First-principles data

crystal  symmetry  system  theory  result
TiTaCo4Ni2  Pmm2  -  DFT-LDA  net magnetic moment μ 0.0 Bohr magnetons per atom
FePt3  Cmcm  on the lattice of FeIr3  DFT (PBEsol)  average nearest-neighbor distance ⟨dNN⟩ 2.630 Å; mean distance between the platinum site and the 12 closest atoms 2.667 Å
Sr2ZrAu3Sb4  P-4m2  -  DFT-LDA  cell volume per atom 25 Å^3/atom
Hg2Zn5S5Se2  R3m  biaxial ε∥ = -0.8%, (0001) plane  Stillinger-Weber (force field)  E(ε) − E(0) 1.145 meV atom⁻¹; average in-plane stress (tensile positive) -1.026 GPa
SnGe4Si7  P3m1  biaxial ε∥ = -1.5%, (0001) plane  GFN1-xTB (tight binding)  cell volume per atom 23 Å^3/atom
CoCrRhSe4  Cm  spin-parallel state  AM05  net magnetic moment μ 0.4 Bohr magnetons per atom
Ti4CoCu3  I4mm  biaxial ε∥ = -1.6%, (001) plane  r2SCAN meta-GGA  out-of-plane strain normal to (001) 2.353 %
LaZnGe  P6_3/mmc  -  DFT-LDA  near-Fermi-level density of states (DOS, window half-width ≈ 0.2 eV) 0.714 states/eV per atom